First-principles data

Compound; Case; Theory; Remark; Result
the reaction AlHF* → AlH* + F* on Al-terminated Al3Ti(110); -; optB88-vdW//rev-vdW-DF2; the same calculation in rev-vdW-DF2 missed its lab check; activation energy from the adsorbed reactant 0.53 eV
the reaction CCC* → C2* + C* on Al/Rh-terminated RhAl(110); -; rev-vdW-DF2; -; "TS bond distance of the cleaving C–C bond 2.01 Å; magnitude of the imaginary vibrational wavenumber at the saddle point, slab kept rigid 420 cm^-1; net Bader charge of the adsorbate at the transition state -1.81 e; ΔZPE‡ (forward) -0.07 eV"
adsorbed iridium cluster of 6 atoms on graphene; unreacted with the surface; rev-vdW-DF2; "the same calculation in r2SCAN+rVV10 missed its lab check; the program warned about an electronic state"; energy of the heaped or upright form less the flat-lying form -0.82 eV
first transition state in the aqueous cleavage of the B-O bond of B(OH)2-OSi(OH)3 (a cluster model of borosilicate glass) by H3PO4; "2 further explicit waters, etchant at 1 mol/L, associative path; at this point: B-O forms"; ωB97M-V/SMD//B3LYP-D4; -; "B–O(leaving group) Wiberg bond index 0.86; central B atomic charge (IAO) 0.92 e; IAO atomic charge on the departing O atom -0.89 e; Wiberg index of the developing B···O bond 0.31"